DFT results

[r2SCAN+rVV10] wurtzite Al0.67Sc0.33N(0001) film sandwiched between two Pd(110) electrodes under short-circuit boundary conditions, N = 8 cation planes, zigzag-chain ordering of the minority cation, face-centred cubic Pd strained to the film, sharp interfaces, monodomain, P-tail interface (remark: not checked against measurements; the electrode is strained by up to 5.6%; an electrode reconstructed): areal density of contacts from the film's N to the electrode's Pd = 9.6 per nm², shortest length of contacts from the film's N to the electrode's Pd = 2.00 Å, mean length of contacts from the film's N to the electrode's Pd = 2.09 Å, areal density of contacts from the film's Al to the electrode's Pd = 10.9 per nm², shortest length of contacts from the film's Al to the electrode's Pd = 2.65 Å, mean length of contacts from the film's Al to the electrode's Pd = 2.92 Å